DFT results

Compound & Space group & Functional & Remark & Result \\
\hline
Mg0.25Zn0.75O/ZnO on GaN(0001) & - & HSE06 + SOC & - & conduction band offset of ZnO with respect to Mg$_{0.25}$Zn$_{0.75}$O -0.338 eV; calculated band gap of Mg$_{0.25}$Zn$_{0.75}$O 3.02 eV; calculated band gap of ZnO 2.46 eV \\
LaSi2 on AlP(110) & - & r2SCAN with HSE06 band edges & this method failed a lab check: a barrier's change between two contacts on one III–V crystal; this method failed a lab check: a barrier's change between two nitrides or other such compounds on Si or Ge & n-type Schottky barrier 0.921 eV; p-type Schottky barrier 1.34 eV \\
HfTaC2 & R-3m & DFT-r2SCAN & - & calculated band gap 0.0 eV \\
R-3m RbTbSe2(10-14) on F-43m InSb(110) & - & r2SCAN+rVV10 & - & W$_{sep}$ 0.380 J/m^2; shortest nearest-neighbour distance across the interface 2.80 Å; interface dipole -0.859 eV \\
SrHBr(001)/SrS(100) junction, fit 2 & - & r2SCAN+rVV10 with HSE06 band edges & - & valence band offset of SrHBr with respect to SrS -1.91 eV; conduction band offset of SrHBr with respect to SrS -0.552 eV \\
Pm-3m HoHg(110) on Pm-3m TbZn(110) & - & r2SCAN+rVV10 & - & W$_{sep}$ 2.48 J/m^2; shortest nearest-neighbour distance across the interface 3.10 Å; Φ(HoHg) − Φ(TbZn) 0.106 eV \\
Bi$_2$Al$_4$O$_9$(100)/InP(110) junction & - & r2SCAN+rVV10 with HSE06 band edges & - & valence band offset of Bi$_2$Al$_4$O$_9$ with respect to InP -1.39 eV; conduction band offset of Bi$_2$Al$_4$O$_9$ with respect to InP 1.09 eV \\
PbSn$_x$Ti$_{1-x}$O$_3$ (x = 0.75)/BaHf$_x$Ti$_{1-x}$O$_3$ (x = 0.5), pseudomorphic on BaHf$_{0.5}$Ti$_{0.5}$O$_3$(001) & - & a dielectric-dependent hybrid + SOC & this method failed a lab check: barrier for electrons & conduction band offset of BaHf$_{0.5}$Ti$_{0.5}$O$_3$ with respect to PbSn$_{0.75}$Ti$_{0.25}$O$_3$ 0.127 eV \\
Ta$_2$Ni(110)/FeAs$_2$(101) stack & - & r2SCAN+rVV10 & this method failed a lab check: work of separation & W$_{sep}$ 4.34 J/m^2 \\
Mo(110)/Sb$_2$S$_3$(100) interface, fit 2 & - & r2SCAN+rVV10 with HSE06 band edges & this method failed a lab check: a barrier's change between two metals on one substrate & n-type Schottky barrier 0.754 eV; p-type Schottky barrier 1.03 eV \\
NiAs(10-10)/ZnAl$_2$S$_4$(110) stack & - & r2SCAN+rVV10 & this method failed a lab check: work of separation & W$_{sep}$ 0.484 J/m^2 \\
Hg$_x$Mg$_{1-x}$S (x = 0.25)/Zn$_{0.4375}$Cd$_{0.5625}$S$_{0.75}$Te$_{0.25}$, pseudomorphic on GaAs(110) & - & HSE06 + SOC & - & conduction band offset of Zn$_{0.4375}$Cd$_{0.5625}$S$_{0.75}$Te$_{0.25}$ with respect to Hg$_{0.25}$Mg$_{0.75}$S -0.0327 eV; valence band offset of Hg$_{0.25}$Mg$_{0.75}$S with respect to Zn$_{0.4375}$Cd$_{0.5625}$S$_{0.75}$Te$_{0.25}$ -1.16 eV; calculated band gap of Hg$_{0.25}$Mg$_{0.75}$S 2.89 eV; calculated band gap of Zn$_{0.4375}$Cd$_{0.5625}$S$_{0.75}$Te$_{0.25}$ 1.70 eV \\